gamma-AlTi; SCAN; mean atomic volume 16.0 Å3/atom
ReMoTiS6 (Cm, #8); SCAN+rVV10; calculated VBM–CBM gap 0.00 eV
CsTaF6 (R-3m); HSE06; mass density 4.327 g/cc; mean nearest-neighbor separation 2.089 Å; lattice parameter a 5.873 Å; c-axis length 16.49 Å; ⟨d_NN⟩ (Cs site, 12-fold coordination) 3.366 Å
NbW4CrN6 (P-6m2), spins ferromagnetic; HSE06; density of states N(E) averaged over approximately E_F ± 0.4 eV 0.336 states/eV per atom; spin polarisation in the vicinity of the Fermi level 20.70 %; largest local spin magnetic moment μ_spin 3.752 μ_B
PdCo9Fe2 (P3m1, #156), -2% uniaxial strain along [0001]; GGA-PBEsol (remark: doubtful); density of states N(E) averaged over approximately E_F ± 0.4 eV 1.161 states/eV per atom; spin polarisation in the vicinity of the Fermi level -34.28 %
CS2 (P42/mnm, #136), at 4.5 GPa; LDA; lowest Γ-point phonon frequency excluding acoustic modes (imaginary reported as negative) 92.90 cm-1
BiInCs2I6 (R3, #146); GGA-PBEsol (remark: without LO-TO splitting); maximum zone-center phonon frequency (no LO-TO splitting) 111 cm-1
Sn2SeTe (Pmn21, #31); r²SCAN; hole effective mass m_h* harmonically averaged over directions 0.194 m₀
PbMgCs2 (Cmcm, #63); HSE06; calculated minimum direct band gap 0.364 eV
Mo3Ti (Fm-3m, #225); vdW-DF3-opt2; mean atomic volume 15.5 Å3/atom
Co2NpSi2 (I4/mmm, #139); WC (remark: not the ground state); net spin moment 0.75 μ_B/atom
PdSrSe (I41md, #109); PET-OMat-S (machine-learned potential); mean atomic volume 24.3 Å3/atom